Calculated properties

HSE06 + SOC run on TaIrSi (Pnma), n-type carriers finished: peak thermoelectric power factor per relaxation time at 300 K = 0.27 ×10¹⁰ W/(m K² s), peak thermoelectric power factor per relaxation time at 600 K = 0.98 ×10¹⁰ W/(m K² s), peak thermoelectric power factor per relaxation time at 900 K = 1.7 ×10¹⁰ W/(m K² s)
r2SCAN + SOC run on PbAs2O6 (P-31m), electrons finished: peak thermoelectric power factor per relaxation time at 300 K = 2.4 ×10¹⁰ W/(m K² s), peak thermoelectric power factor per relaxation time at 600 K = 6.6 ×10¹⁰ W/(m K² s), peak thermoelectric power factor per relaxation time at 900 K = 12 ×10¹⁰ W/(m K² s)
HSE06 + SOC run on disodium pentasulfide (Pnma), p-type conduction finished: peak thermoelectric power factor per relaxation time at 300 K = 11 ×10¹⁰ W/(m K² s), peak thermoelectric power factor per relaxation time at 600 K = 18 ×10¹⁰ W/(m K² s), peak thermoelectric power factor per relaxation time at 900 K = 22 ×10¹⁰ W/(m K² s)
r2SCAN + SOC run on ZnSnSbP (Cc), electrons (remark: The undoped crystal's own electrons and holes change the coefficient by 10 μV/K or more up to 10¹⁸ per cm³ at 900 K, and the second set's often at heavier doping and lower temperature too. Those values hang on the gap, and on giving electrons and holes the same relaxation time. r2SCAN usually makes a gap too narrow. HSE06 gives these bands a gap of 0.91 eV) finished: (S²σ/τ)_max at T = 300 K subject to abs(S) ≥ 100 μV/K = 7.1 ×10¹⁰ W/(m K² s), (S²σ/τ)_max at T = 600 K subject to abs(S) ≥ 100 μV/K = 50 ×10¹⁰ W/(m K² s)
r2SCAN + SOC run on Sr2CaBN3 (P4/mmm), n-type carriers finished: (S²σ/τ)_max at T = 600 K subject to abs(S) ≥ 100 μV/K = 7.2 ×10¹⁰ W/(m K² s)
r2SCAN + SOC run on HgP2 (R3m), holes (remark: The undoped crystal's own electrons and holes change the coefficient by 10 μV/K or more up to 10¹⁸ per cm³ at 600 K and up to 10¹⁹ at 900 K, and the second set's often at heavier doping and lower temperature too. Those values, of which some even have their sign reversed, hang on the gap, and on giving electrons and holes the same relaxation time. r2SCAN usually makes a gap too narrow. HSE06 gives these bands a gap of 0.66 eV) finished: peak thermoelectric power factor per relaxation time at 300 K = 90 ×10¹⁰ W/(m K² s), peak thermoelectric power factor per relaxation time at 600 K = 200 ×10¹⁰ W/(m K² s), peak thermoelectric power factor per relaxation time at 900 K = 280 ×10¹⁰ W/(m K² s)
HSE06 + SOC run on AgCd2AlO4 (I-42m), p-type conduction finished: peak thermoelectric power factor per relaxation time at 300 K = 25 ×10¹⁰ W/(m K² s), peak thermoelectric power factor per relaxation time at 600 K = 43 ×10¹⁰ W/(m K² s), peak thermoelectric power factor per relaxation time at 900 K = 47 ×10¹⁰ W/(m K² s)
HSE06 + SOC run on BaCuScSe3 (Cmcm), p-type conduction finished: peak thermoelectric power factor per relaxation time at 300 K = 4.6 ×10¹⁰ W/(m K² s), peak thermoelectric power factor per relaxation time at 600 K = 14 ×10¹⁰ W/(m K² s), peak thermoelectric power factor per relaxation time at 900 K = 25 ×10¹⁰ W/(m K² s)